Calculated properties

GGA-PBEsol run on CrCoNi2B4 (#6), ε_biax = -0.75% in the (001) plane finished: density of states within about 0.2 eV of the Fermi level = 0.499 states/eV per atom, energy relative to the unstrained cell = 1.076 meV/atom, mean in-plane stress, positive in tension = -2.856 GPa
RPBE run on VSn3S8, two-dimensional structure, ε_biax = +0.75% in plane (remark: doubtful: the cells may be in different spin or electronic states, so their differences needn't come from the stated change) finished: density of states within about 0.2 eV of the Fermi level = 0.322 states/eV per atom, spin polarisation near the Fermi level = 98.21 %, largest spin moment on one atom = 0.904 μB
RPBE run on AgInSn (Cm), +1% biaxial strain in the (010) plane finished: density of states within about 0.2 eV of the Fermi level = 0.442 states/eV per atom
GGA-PBEsol run on La2NiHfO6 (P4/mmm) finished: density of states within about 0.2 eV of the Fermi level = 0.170 states/eV per atom, spin polarisation near the Fermi level = 11.90 %
rSCAN run on PbGe (P63mc), on the lattice of SnGe finished: density of states within about 0.2 eV of the Fermi level = 0.072 states/eV per atom
GGA-PBE run on β-zirconium finished: density of states within about 0.2 eV of the Fermi level = 1.824 states/eV per atom, mean Fermi velocity = 4.008 10⁵ m/s
GGA-PBE run on ordered Hf0.2Zr0.6Ti0.2N (#8), [001] axis strained uniaxially by +1.2% finished: density of states within about 0.2 eV of the Fermi level = 0.361 states/eV per atom
PBE+rVV10L run on gamma-molybdenum monocarbide (#187) finished: density of states within about 0.2 eV of the Fermi level = 0.211 states/eV per atom, mean Fermi velocity = 5.636 10⁵ m/s
GGA-PBE run on CuPt7 (Fm-3m), -0.5% uniaxial strain along [110] finished: density of states within about 0.2 eV of the Fermi level = 1.165 states/eV per atom
DFT-LDA run on ZrNb2IrSi4 (#6) finished: density of states within about 0.2 eV of the Fermi level = 0.568 states/eV per atom
SCAN run on HfZrTiS6 (#156) finished: density of states within about 0.2 eV of the Fermi level = 0.284 states/eV per atom
GGA-PBEsol run on η-AuSn4 (Ccce), +0.5% biaxial strain in the (001) plane finished: density of states within about 0.2 eV of the Fermi level = 0.442 states/eV per atom, energy relative to the unstrained cell = 0.332 meV/atom, mean in-plane stress, positive in tension = 0.497 GPa
DFT-LDA run on Hf2VNiSi4 (#6) finished: density of states within about 0.2 eV of the Fermi level = 0.541 states/eV per atom
GGA-PBE run on TlSbGe2N4 (#82) finished: density of states within about 0.2 eV of the Fermi level = 0.465 states/eV per atom
optB88-vdW run on Bi (bismuth) (#129), under 0.5 GPa pressure finished: density of states within about 0.2 eV of the Fermi level = 0.596 states/eV per atom
r²SCAN run on ordered Si2.5Ge0.5C2 (#119), +1.5% axial strain along [001] at fixed cross-section finished: density of states within about 0.2 eV of the Fermi level = 0.144 states/eV per atom, energy relative to the unstrained cell = 2.779 meV/atom, uniaxial stress, positive in tension = 5.108 GPa
DFT-LDA run on Zr2TiNiSi4 (#6), ε_biax = -3% in the (100) plane finished: density of states within about 0.2 eV of the Fermi level = 0.529 states/eV per atom
GGA-PBE run on L10 TiRh, (001)-plane biaxial strain: +3.6%, cell clamped out of plane finished: density of states within about 0.2 eV of the Fermi level = 1.371 states/eV per atom, mean Fermi velocity = 3.233 10⁵ m/s, energy relative to the unstrained cell = 43.97 meV/atom, mean in-plane stress, positive in tension = 11.71 GPa
SCAN run on FeCo4 (C2/m), +3% uniaxial strain along [100] finished: density of states within about 0.2 eV of the Fermi level = 0.628 states/eV per atom, spin polarisation near the Fermi level = -59.18 %, largest spin moment on one atom = 2.785 μB
DFT-LDA run on AlInMnNi (#123), ε_biax = +1% in the (001) plane finished: density of states within about 0.2 eV of the Fermi level = 0.522 states/eV per atom, spin polarisation near the Fermi level = -12.08 %, largest spin moment on one atom = 2.274 μB, energy relative to the unstrained cell = 1.583 meV/atom, mean in-plane stress, positive in tension = 1.494 GPa
r²SCAN run on Cu2Al3 (#164), ε_biax = +1.6% in the (0001) plane finished: density of states within about 0.2 eV of the Fermi level = 0.230 states/eV per atom, energy relative to the unstrained cell = 6.538 meV/atom, mean in-plane stress, positive in tension = 4.258 GPa
GGA-PBE run on Pd (palladium), under 6 GPa pressure finished: density of states within about 0.2 eV of the Fermi level = 2.178 states/eV per atom, mean Fermi velocity = 2.922 10⁵ m/s
GGA-PBE run on Ti3NbC4 (#215), [110] axis strained uniaxially by +1% finished: density of states within about 0.2 eV of the Fermi level = 0.401 states/eV per atom
DFT-LDA run on NbW (Pm-3m) finished: density of states within about 0.2 eV of the Fermi level = 0.543 states/eV per atom, mean Fermi velocity = 8.839 10⁵ m/s